Computed values

At the r2SCAN level, intermetallic Y4Rh [Pm] shows an average atomic basin volume of yttrium from Bader analysis of 26.7 Å³ and an average atomic basin volume of rhodium from Bader analysis of 38.2 Å³.

According to r2SCAN+U, thallium plutonium tantalum oxide (Tl2PuTa3O12) [R-3m] has an average atomic basin volume of thallium from Bader analysis of 34.4 Å³, an average atomic basin volume of plutonium from Bader analysis of 12.9 Å³, an average atomic basin volume of tantalum from Bader analysis of 9.0 Å³ and an average atomic basin volume of oxygen from Bader analysis of 15.2 Å³.

According to r2SCAN, intermetallic YPd6Zn5 [Cmmm] has an average atomic basin volume of yttrium from Bader analysis of 13.2 Å³, an average atomic basin volume of palladium from Bader analysis of 17.9 Å³ and an average atomic basin volume of zinc from Bader analysis of 12.1 Å³.

At the r2SCAN+rVV10 level, C8H2O3Cl2 [C2/c] shows an average atomic basin volume of carbon from Bader analysis of 8.6 Å³, an average atomic basin volume of hydrogen from Bader analysis of 5.6 Å³, an average atomic basin volume of oxygen from Bader analysis of 16.7 Å³ and an average atomic basin volume of chlorine from Bader analysis of 27.4 Å³.